DFT results

a collision-limit estimate on ωB97M-V//PBE0-D3(BJ) predicts that the gas-phase reaction MoF2(OH)3 → MoF(OH)3 + F (remark: not checked against measurements) has a log10 of an upper bound on the high-pressure rate constant in s⁻¹ at 200 °C of -29.6, a log10 of an upper bound on the high-pressure rate constant in s⁻¹ at 300 °C of -21.5 and a log10 of an upper bound on the high-pressure rate constant in s⁻¹ at 400 °C of -15.7.
LAK + Landauer transport predicts that Ta segregated to the Σ3 (112)[11̄0] coherent twin STGB in body-centred cubic Mo (substitutional solute on the Mo site, 2.74 atoms nm⁻²) (remark: the same calculation in r2SCAN missed its lab check on pure metals' clean boundaries; the solute hardly binds there; the solute's site lies off the boundary plane; may not be converged) has an impurity-induced excess boundary resistance (resistance × area) of 0.085 fΩ m², a specific resistance of 0.762 fΩ m², an average electron reflection coefficient of 46.8 % and a G/A (Landauer) of 0.6140 ×10¹⁵ S/m².
DD-RSH-CAM predicts that a Naᵢ center in α-alumina (#167) (remark: a lower state may be missing; this method missed its lab check on levels) has a FWHM at room temperature of the luminescence from hole capture by a centre of charge 0 of 1.04 eV.
transition-state theory on PBEsol with r2SCAN+rVV10's prefactor gives an isolated Cu adatom on Cu(111) with 0.25 ML of Ag substituted into the surface layer (remark: not checked against measurements; the added element's arrangement is assumed; the prefactor is assumed, and may be tenfold off) an exchange frequency per pathway with a surface atom at 25 °C of 1.7e-06 s⁻¹, an exchange frequency per pathway with a surface atom at 100 °C of 0.0081 s⁻¹, an exchange frequency per pathway with a surface atom at 250 °C of 130 s⁻¹ and an exchange frequency per pathway with a surface atom at 400 °C of 27000 s⁻¹.
r2SCAN predicts that a regular Al-O bond near the interface of amorphous Al2O3 on amorphous InGaZn4O7 (2.9 Å into the amorphous Al2O3 from interface 1, total charge 0, reaction: Al-O + H2 → Al-H + H-O) (remark: one path at one site in one model; not checked against measurements) has an apparent activation energy relative to the separated neutral site and gas-phase H₂ of 1.32 eV and a relative energy of the final state (zero: separated neutral site and H₂ gas molecule) of 1.19 eV.
r2SCAN+rVV10//rev-vdW-DF2 predicts that B–Cl bond cleavage in adsorbed BCl on Rh(111), leaving B* and Cl* (remark: not checked against measurements; the slab's lower magnetic state isn't used) has an energy change of the surface reaction, each species adsorbed on its own of 0.03 eV.
optB88-vdW//rev-vdW-DF2 predicts that the bond scission of adsorbed CH₃NC(CH₃)NCH₂ that gives CH₃NC(CH₃)NCH* and H* on ruthenium (101̄5) (remark: the same calculation in rev-vdW-DF2 missed its lab check) has an energy barrier for the surface reaction from the adsorbed initial state of 0.88 eV and a transition-state level on the energy profile, with the gas-phase reactant as zero of -2.82 eV.
r2SCAN + harmonic transition-state theory gives an O vacancy near the interface of amorphous HfO2 on amorphous Al2O3 (0.1 Å into the amorphous Al2O3 from interface 1, total charge +2, reaction: H in the O vacancy + H on a nearby anion → the vacancy + H2) (remark: one path at one site in one model; only H's modes are counted; no tunnelling; not checked against measurements) a forward-rate isotope ratio, H over D, at T = 125 °C of 3.1, a forward-rate isotope ratio, H over D, at T = 400 °C of 2.1, a reverse-rate isotope ratio, H over D, at T = 125 °C of 1.9 and a reverse-rate isotope ratio, H over D, at T = 400 °C of 1.8.
binary-encounter-Bethe (BEB) theory on Hartree-Fock orbitals with an ωB97M-V threshold predicts that gaseous ZrF3 (name: zirconium trifluoride) (remark: not checked against measurements; Hartree-Fock's electronic state may differ from DFT's) has a total EI cross section (70 eV) of 6.13 Å², a total EI cross section (100 eV) of 6.53 Å², a total EI cross section (200 eV) of 5.95 Å², a total EI cross section (500 eV) of 3.92 Å² and a total EI cross section (1000 eV) of 2.49 Å².
transition-state theory on optB88-vdW//r2SCAN+rVV10 gives the reaction TiCl4 → TiCl3* + Cl* on Co(0001) (clean surface) (in-plane cell area 0.84 nm², pressure of the gas 10 Pa) (remark: r2SCAN+rVV10 missed its lab check on sticking probabilities; the product can fall back, so it assumes a further step that takes 1 s) a log10 of the site-normalized net reaction rate in s⁻¹ at 150 °C, with competing channels neglected of 0.7, a log10 of the site-normalized net reaction rate in s⁻¹ at 250 °C, with competing channels neglected of 0.7, a log10 of the site-normalized net reaction rate in s⁻¹ at 350 °C, with competing channels neglected of 0.7 and a log10 of the site-normalized net reaction rate in s⁻¹ at 450 °C, with competing channels neglected of 0.6.
transition-state theory on rev-vdW-DF2//r2SCAN+rVV10 predicts that MoO2Cl2 adsorbed on a full inhibitor layer of 3-hexyne (bound by hexyne → C6H9* + ½ H2; 2.8 per nm²) on clean (100)-oriented TiN surface (cell footprint 1.78 nm²) (remark: not checked against measurements; its electronic state is in doubt; with estimated vibrations) has an activation energy for molecular desorption from the Arrhenius equation at 400 °C of 2.73 eV, a base-10 logarithm of the rate constant for desorption of the intact molecule in s⁻¹ at 250 °C of -7.2, a base-10 logarithm of the rate constant for desorption of the intact molecule in s⁻¹ at 400 °C of -1.3 and a base-10 logarithm of the rate constant for desorption of the intact molecule in s⁻¹ at 550 °C of 2.4.
transition-state theory on optB88-vdW//r2SCAN+rVV10 gives the reaction [C3H7O]* + Mo(CO)6 → [C3H7O]Mo(CO)5* + CO at a full inhibitor layer of isopropanol (bound by iPrOH → C3H7O* + ½ H2; 4.0 per nm²) on W(110) (clean surface) (in-plane cell area 1.48 nm², pressure of the gas 10 Pa) (remark: not checked against measurements; from a constrained structure, not a true saddle; the top may be a constrained point on the way into the layer; with estimated vibrations) a log10 of the site-normalized net reaction rate in s⁻¹ at 150 °C, with competing channels neglected of -20.6, a log10 of the site-normalized net reaction rate in s⁻¹ at 250 °C, with competing channels neglected of -17.1 and a log10 of the site-normalized net reaction rate in s⁻¹ at 350 °C, with competing channels neglected of -14.6.
HSE06 at r2SCAN's lattice predicts that a Cᵢ center in 4H-silicon carbide (#186) (4H polytype, charge 0, Cs symmetry, local vibrational mode: the highest of 4, mainly a stretch of C-C) (remark: the ground state's spin is unsure) has a harmonic frequency of 1494 cm⁻¹.
r2SCAN ΔSCF on r2SCAN+rVV10 geometries gives an N atom (bonded to 2 C and Sn) of intact adsorbed Sn(NMe2)4 on NiAl(110) (clean surface) (adsorbed at an areal density of 1.08/nm²) (remark: not checked against measurements; partly dissociated, with a bond stretched by over 18%; the hole is probably overscreened in this small cell; a charge-transfer final state, so the main line may lie higher) a work-function-corrected N 1s binding energy shift (adsorbate-free surface Φ added) from N bonded to 2 C and Sn in tetrakis(dimethylamido)tin(IV) vapour of -0.45 eV and a final-state (screening) part of the N 1s shift (relative to N bonded to 2 C and Sn in gaseous Sn(NMe2)4, after adding the adsorbate-free surface's work function) of -1.57 eV.
PBEsol at r2SCAN's lattice predicts that an Alᵢ center in diamond cubic silicon (#227) (defect with full tetrahedral symmetry, q = +1) has a ⟨d(Al–Si)⟩ (defect Al, 4 neighbors, 64-site cell, 1 k-point) of 2.486 angstrom.
r2SCAN+rVV10 predicts that the Mo(110)/w-AlN(0001)/Mo(110) capacitor in short circuit (10 cation planes thick, bcc Mo strained to fit the film, abrupt single-domain model, planes counted from the interface that the polarization points away from) (remark: not checked against measurements) has a LDOS at E_F (cation plane 7) of 5.4e-05 per eV per cation, a LDOS at E_F (cation plane 8) of 0.00049 per eV per cation, a LDOS at E_F (cation plane 9) of 0.0041 per eV per cation and a LDOS at E_F (cation plane 10) of 0.024 per eV per cation.
rev-vdW-DF2//r2SCAN+rVV10 predicts that the removal of one surface atom as SiBr3(g) on initially bare Si0.5Ge0.5(100), with buckled dimers (p(2×2)), after adsorbing 13.1 Br per nm² (1.23 nm² cell) (remark: not checked against measurements; a rebuilt layer, which a real surface needn't reach; an upper bound; one random arrangement of the alloy) has an E_rem, lowest value among the sites found, any ligands sourced from the surface of 2.33 eV.
transition-state theory on HSE06-D3(BJ)//r2SCAN+rVV10 predicts that tetrakis(ethylmethylamido)hafnium adsorbed on wz-CoO(0001) with 5.7 bridging OH nm⁻², as a model of the native oxide on cobalt (cell footprint 1.40 nm²) (remark: not checked against measurements; includes a rearrangement of the surface) has an activation energy for molecular desorption from the Arrhenius equation at 250 °C of 2.14 eV, a base-10 logarithm of the rate constant for desorption of the intact molecule in s⁻¹ at 150 °C of -1.6, a base-10 logarithm of the rate constant for desorption of the intact molecule in s⁻¹ at 250 °C of 3.3, a base-10 logarithm of the rate constant for desorption of the intact molecule in s⁻¹ at 350 °C of 6.6 and a base-10 logarithm of the rate constant for desorption of the intact molecule in s⁻¹ at 450 °C of 9.0.
r2SCAN-D4/SMD//B3LYP-D4 predicts that the aqueous cleavage of the Si-C bond of SiF-CH2 at a corner of the cage Si4(CH2)6, whose other corners bear H (a cluster model of SiC) by F⁻ (3 extra explicit H2O, [etchant] = 1 M, associative pathway) (remark: this method missed its lab check; the change with temperature is unreliable) has a base-10 logarithm of the per-bond Eyring rate in s⁻¹ at 80 °C and an etchant concentration of 1 mol L⁻¹ of -11.6.
a collision-limit estimate on CCSD(T)//PBE0-D3(BJ) predicts that the gas-phase reaction Fe(CO)5 → Fe(CO)4 + CO (remark: not checked against measurements; a ground state's spin is unsure; the program warned about an electronic state; a large T1 diagnostic) has a log10 of an upper bound on the high-pressure rate constant in s⁻¹ at 200 °C of -1.1, a log10 of an upper bound on the high-pressure rate constant in s⁻¹ at 300 °C of 2.5 and a log10 of an upper bound on the high-pressure rate constant in s⁻¹ at 400 °C of 5.0.
HISS predicts that oxygen vacancy (V_O) in amorphous InGaZnO₄ quenched at 3 K/ps (structure 8, 168 atoms per cell, E_F = E_C, μ = ½E(O₂)) (remark: a learned potential made the glass; not checked against measurements) has a lowest defect formation energy over all sites, charge state 0 of 2.94 eV.
binary-encounter-Bethe (BEB) theory on Hartree-Fock orbitals with an ωB97M-V threshold predicts that gaseous Ge(NMe2)4 (name: tetrakis(dimethylamino)germane) (remark: not checked against measurements) has a maximum total ionisation cross section by electron impact of 34.1 Å² and an electron impact energy at maximum σ_ion of 76 eV.
DD-r2SCAN gives a Mn_Ga center in β-gallium oxide (#12) (6-fold O-coordinated Ga site, mean distance 2.00 Å, total magnetic moment 3 μB for q = +1 and 4 μB for q = 0) (remark: from an extrapolated curve; such barriers missed their lab check, and real ones can be far lower) a classical barrier for electron capture at charge state +1 (configuration-coordinate diagram) of 0.54 eV.
r2SCAN+rVV10 gives an In_Mo center in rhombohedral molybdenum disulfide (remark: this charge state isn't settled) a nearest-neighbour distance d_NN of In (neighbour: S), charge 0 of 2.56 angstrom, an In off-site displacement, q = 0 of 0.02 angstrom, a nearest-neighbour distance d_NN of In (neighbour: S), charge -1 of 2.54 angstrom and an In off-site displacement, q = -1 of 0.03 angstrom.